Simulation summary

Q: What does PET-OMat-S (machine-learned potential) give for PdCu₄ (space group C2/m, #12)?
A: The bulk modulus is 149 GPa.

Q: What does SevenNet-l3i5 (machine-learned potential) give for SrAgO₂ (space group C2/m, #12)?
A: The bulk modulus is 76 GPa.

Task: estimate the EAM (force field) result for Co₇Pd₄Ni₅ (space group Pmm2, #25).
Answer: bulk modulus 162 GPa

Task: estimate the SevenNet-l3i5+D3(BJ) (machine-learned potential) result for lutetium scandium oxide (LuScO₃) (space group P6₃/mmc, #194).
Answer: bulk modulus 164 GPa

Q: What does DFT-PBEsol give for Ta₄ReWMn₂ (space group Pmm2, #25)?
A: The bulk modulus is 267 GPa.

Task: estimate the MACE-MPA-0 (machine-learned potential) result for Ba2Ga2O5 (space group C2/m).
Answer: bulk modulus 83 GPa

Task: estimate the PET-OMat-S+D3(BJ) (machine-learned potential) result for Zn₅HgSe₆ (space group P1, #1).
Answer: bulk modulus 65 GPa

Q: What does DFT-PBEsol give for Mg₃RhZn₈ (space group R3m, #160)?
A: The bulk modulus is 94 GPa.

Q: What does DFT-PBEsol give for ZrFeP (space group Pnma)?
A: The bulk modulus is 219 GPa.

Q: What does DFT-PBEsol give for Fr₂NaFeCl₆ (space group Fm3̄m, #225)?
A: The bulk modulus is 23 GPa.

Q: What does DFT-PBEsol give for Cd3HgSe4 (space group Amm2)?
A: The bulk modulus is 52 GPa.

Q: What does HISS give for Cs2Ca2H2ClF3 (space group Fmmm)?
A: The bulk modulus is 36 GPa.

Task: estimate the PET-OMat-S (machine-learned potential) result for HfTaSb₂ (space group P2₁, #4).
Answer: bulk modulus 122 GPa

Task: estimate the DFT-PBEsol result for HfTi₂Mo₉ (space group Immm, #71).
Answer: bulk modulus 229 GPa

Task: estimate the hybrid DFT (HSE06) result for BaLaAu₂Zn₂ (space group P3̄m1, #164).
Answer: bulk modulus 50 GPa

Task: estimate the DFT-PBEsol result for SiGe₄C₃ (space group I4̄2m, #121).
Answer: bulk modulus 146 GPa

Q: What does PET-OMat-S (machine-learned potential) give for Mn₃Fe₃Co₂Ni₂ (space group P4mm, #99)?
A: The bulk modulus is 99 GPa.

Task: estimate the vdW-DF-C09 result for ScInSnF₆ (space group P3, #143).
Answer: bulk modulus 29 GPa

Q: What does EAM (force field) give for ZrW₄Mo₅ (space group P4/mmm, #123)?
A: The bulk modulus is 227 GPa.

Task: estimate the PET-OMAD-S+D3(BJ) (machine-learned potential) result for HfSnS4 (space group Pmc21).
Answer: bulk modulus 46 GPa

Q: What does DFT-PBEsol give for argentic oxide (AgO) (space group P4₂/mmc, #131)?
A: The bulk modulus is 122 GPa.

Q: What does MACE-MPA-0 (machine-learned potential) give for InCu7O4 (space group C2/m)?
A: The bulk modulus is 66 GPa.

Task: estimate the DFT (r2SCAN) result for Ca₆HfS₈ (space group Fm3̄m, #225).
Answer: bulk modulus 55 GPa

Q: What does DFT-PBEsol give for Ta₆RhNi (space group Pm3̄, #200)?
A: The bulk modulus is 230 GPa.